Calculations on a C interstitial defect (C(i)) in orthorhombic lutetium monosilicide (space group Cmcm) with r²SCAN + defect scattering theory (remark: not checked against measurements) yield a residual resistivity in the dilute limit (averaged over directions) of 40.6 μΩ cm per at.%, a residual resistivity in the dilute limit (along a) of 62.1 μΩ cm per at.%, a residual resistivity in the dilute limit (along b) of 49.6 μΩ cm per at.% and a residual resistivity in the dilute limit (along c) of 10.0 μΩ cm per at.%. With RPBE + defect scattering theory, we obtain for Ge on Nb's site in Nb (space group Im-3m) a residual resistivity in the dilute limit of 5.11 μΩ cm per at.%.